Simulation summary

| Formula | Case | Method | Remark | Thermodynamic energy threshold E_thr at 0 K [eV] |
|---|---|---|---|---|
| reaction RuH(PF3)4(g) + e⁻ → Ru(PF3)4⁻(g) + H(g) | - | ωB97M-V//ωB97X-D3(BJ) | not checked against measurements | -0.11 |
| reaction PHF2(g) + e⁻ → PF2⁻(g) + H(g) | - | r²SCAN-D4//ωB97X-D3(BJ) | not checked against measurements | 2.42 |
| fragmentation of an isolated Ge(OH)3 molecule into Ge(OH)2⁻ and OH upon electron attachment | - | CCSD(T)//ωB97X-D3(BJ) | not checked against measurements | 2.03 |
| reaction RuCl(NH2)(g) + e⁻ → Ru(NH2)⁺(g) + Cl(g) + 2e⁻ | - | B2GP-PLYP-D3(BJ)//ωB97X-D3(BJ) | not checked against measurements | 11.33 |
| the gas-phase dissociative ionization e⁻ + CHFI2 → CHFI + I⁺ + 2 e⁻ | - | ωB97M-V//ωB97X-D3(BJ) | - | 12.36 |
| gas-phase dissociative ionization e⁻ + SiH3(nBu) → SiH3⁺ + nBu + 2 e⁻ | - | PBE0-D3(BJ)//ωB97X-D3(BJ) | not checked against measurements | 11.68 |
| gas-phase dissociative electron attachment e⁻ + EtCOOH → CH3CH2CO2 + H⁻ | parent molecule: propionic acid | PBE0-D3(BJ)//ωB97X-D3(BJ) | not checked against measurements | 3.86 |
| gas-phase ion-pair formation e⁻ + SeH(OtBu) → Se(OtBu)⁺ + H⁻ + e⁻ | - | ωB97M-V//ωB97X-D3(BJ) | not checked against measurements | 10.35 |